Within PBEsol, Mg substituting for Na (4-fold site) in Na10SrSn12 (I-43m) (1 in 20) (remark: doubtful) is found to have an energy of substitution of 0.56 eV.

TiAuAl (P-6m2, #187) was studied in PBEsol, where its c13 equals 82.42 GPa, its c33 equals 203.2 GPa, its c44 equals 62.28 GPa, its Poisson's ratio (Hill) equals 0.298, its longitudinal wave velocity of the polycrystalline aggregate equals 4.996 km s⁻¹ and its polycrystalline transverse sound velocity equals 2.682 km s⁻¹.